AgYS2 (space group #164), lattice fixed to that of YAgSe2 by PBEsol → lowest q = 0 optical phonon frequency ν_opt (minus sign if imaginary) -51.56 1/cm, mean electronic dielectric constant ε∞ 8.293, n_avg (long-wavelength limit, mean over directions) 2.880, linear birefringence (e-ray index minus o-ray index) -0.035
SnHgAg2S2Se2 (space group #42), +2.4% biaxial (001) strain at constant perpendicular cell length by HSE06 → computed minimum direct band gap 0.610 eV, energy difference ΔE with respect to the unstrained lattice 9.429 meV per atom, mean biaxial stress (tension positive) 2.282 GPa
Fe6Co3Ni (space group Amm2) by PET-OMat-S (machine-learned potential) → formation energy per atom 0.0 eV/atom
NbLuSe4 (space group #15) by optB88-vdW → density of states within about 0.4 eV of the Fermi energy 0.134 states/eV per atom
Heusler SnPd2Lu, shear strain of +2.25% between the [001] and [110] directions by MACE-MPA-0 (machine-learned potential) → lowest q = 0 optical phonon frequency ν_opt (minus sign if imaginary) 70.57 1/cm
ThCr2Si2-type Co2SrSi2 (space group #139), under biaxial strain of -0.5% in the (001) plane by SOGGA → mean atomic volume 16 Å^3/atom
TaHfB4 (space group #191) by PBEsol → mean atomic volume 9 Å^3/atom
MnRh2 (space group C2/m) by r²SCAN (remark: not the ground state) → theoretical density 10.41 g/cm3, mean nearest-neighbour distance 2.654 angstrom, lattice constant a 8.380 angstrom, length of lattice vector b 3.850 angstrom, lattice constant c 5.352 angstrom, β angle of the conventional unit cell 105.6 deg
Zn3Au2IrZr3 (space group #189) by PBEsol → mean atomic volume 17 Å^3/atom
K2TaNbO6 (space group Imm2), -1% biaxial strain in the (010) plane by r²SCAN (remark: without LO-TO splitting) → highest-frequency Γ mode without LO–TO splitting 921 1/cm
ZnCuAgSiSe4 (space group #82) by r²SCAN (remark: without LO-TO splitting) → highest-frequency Γ mode without LO–TO splitting 383 1/cm
SnAu2Mg (space group #123) by r²SCAN → theoretical density 11.55 g/cm3, mean nearest-neighbour distance 2.953 angstrom, lattice constant a 4.479 angstrom, lattice constant c 3.849 angstrom, average of the 12 shortest interatomic distances from the Au site 3.024 angstrom